DFT results

Si-N bond breaking by H2O, with assistance from H$_{3}$PO$_{4}$, in the water-solvated Si(NH$_{2}$)$_{3}$-NHSi(CH$_{3}$)$_{3}$ cluster model of SiCN, 3 additional explicit H₂O, etchant at 1 mol L⁻¹, associative reaction path
functional: ωB97M-V/SMD//B3LYP-D4
remark: this method missed its lab check
electronic energy of the second transition state relative to the separated reactants (2 H transfers): -83.9 kJ/mol